First-principles data

DFT-PBE gives monoclinic Ba1 O6 Sb1 Sr1 V1 in Pm an average bond length from Ba to its 7 closest atoms of 2.731 angstrom and an average bond length from Sr to its 7 closest atoms of 2.696 angstrom.